{"formula": "In3AgP2Te2", "sg": "P-4m2, No. 115", "case": "In_{i} center", "xc": "r2SCAN+rVV10", "remark": "may include the filling of a band, with the framework broken", "binding energy E_b of one inserted In atom [eV]": -1.72}
{"formula": "In2Se2S", "sg": "I41md, No. 109", "case": "In_{i} center", "xc": "r2SCAN+rVV10", "remark": "may include the filling of a band", "binding energy E_b of one inserted In atom [eV]": -0.82}